Simulation summary

formula	space group	system	method	remark	surface energy [J/m²]
ordered Ge<sub>0.5</sub>Si<sub>0.5</sub>O<sub>2</sub> (100) surface	No. 113	slab thickness = 8.7 Å	DFT-PBE	-	0.9
As2 Cu2 Sr1 (100) surface	No. 139	slab thickness = 6.2 Å	SevenNet-0 (machine-learned potential)	-	0.6
MgGeO<sub>3</sub> ilmenite (11-20) surface	-	slab thickness = 9.9 Å	DFT-PBEsol	-	1.5
GaAl3As3Bi	R3m	(11-20) surface, 6.2 Å film	DFT-PBEsol	-	0.6
Na3 Pb2 (110) surface	No. 12	slab thickness = 15.2 Å	DFT (LDA)	-	0.4
MgZnO2	R-3m	(10-10) surface, 3.5 Å film	DFT-r2SCAN	-	1.7
Cd1 Mg2 O4 Zn1 (11-20) surface	No. 156	slab thickness = 5.0 Å	MACE-MPA-0 (machine-learned potential)	-	1.0
CdZnSe2	P3m1	(11-20) surface, 8.4 Å film	DFT-PBEsol	doubtful: it includes the strain energy of another functional's geometry	0.3